Computed values

We ran r2SCAN+rVV10 on BaO3(101) surface (P-421m, tetragonal) and found that its ionisation energy is 3.91 eV.
We ran r²SCAN on BaSrCu4O4(100) surface (I-4m2, tetragonal) and found that its ionisation energy is 3.50 eV.
When CsAgHfTe3(130) surface (Cmcm, orthorhombic) is calculated with r2SCAN+rVV10, the ionisation energy is 4.66 eV.
We ran r2SCAN+rVV10 on LaNbO4(010) surface (P2/c, monoclinic) and found that its ionisation energy is 7.17 eV.
We ran r²SCAN on NaHf2N3(010) surface (Fddd, orthorhombic) and found that its ionisation energy is 3.86 eV.
When the (110) surface of BaO2 (Pa-3) is calculated with r2SCAN+rVV10, the ionisation energy is 2.69 eV.
When Sb2AsSe2(20-1) surface (C2/m, monoclinic) is calculated with r2SCAN+D4, the ionisation energy is 4.42 eV.
When Li2BaSrP2(010) surface (Pnnm, orthorhombic) is calculated with r²SCAN, the ionisation energy is 3.13 eV.
When the (101) surface of LaInN2 (Pnma) is calculated with r²SCAN, the ionisation energy is 3.77 eV.
When BiNbO4(11-1) surface (P2/c, monoclinic) is calculated with r²SCAN, the ionisation energy is 6.89 eV.
When Li4Cu6Mg2As4S13(110) surface (I-42m, tetragonal) is calculated with r²SCAN, the ionisation energy is 5.42 eV.
When the (100) surface of NaCuO2 (C2/m) is calculated with r2SCAN+U+rVV10, the ionisation energy is 5.83 eV.
When the (100) surface of CoAsS (P213) (no spin) is calculated with r²SCAN, the ionisation energy is 5.26 eV.
We ran r²SCAN on Gd6WO12(0001) surface (R-3, rhombohedral) and found that its ionisation energy is 5.83 eV.
When ordered In1.5Ga0.5O3(111) surface (Ia-3, cubic) is calculated with r²SCAN, the ionisation energy is 6.41 eV.
We ran r²SCAN on CsCuHfS3(010) surface (Cmcm, orthorhombic) and found that its ionisation energy is 1.54 eV.